Computed values

crystal, symmetry, case, method, energy of the lowest plasmon for the best-conducting or the mean polarisation [eV]
BSb3N, P321, "wavelength: 633, thickness: 10", "PBEsol, for the best-conducting or the mean polarisation", 4.56